* thermal ALD of Ir on Ir(100) from Ir(CH2CHCH2)3, then O3, then H2, doses: 10 Pa for 2 s then 100 Pa for 10 s then 100 Pa for 10 s, with 5 s purges: a mean-field microkinetic model on rev-vdW-DF2 (worse than guessing on published processes) (remark: this model missed its lab check; the model has no sink for the precursor's carbon, so any that stays limits growth; etching; that may be false, as this functional puts deposition too far uphill; the outcome rests on a by-product's vapour pressure, which is very unsure; etching may be this functional's error) net Ir atom uptake per ALD cycle at 400 °C -5.7 atoms/nm²